[rev-vdW-DF2] tBuNH2 adsorbed on bare W(110), 0.88 intact molecules per nm²: shortest bond from adsorbate N to surface W = 2.32 Å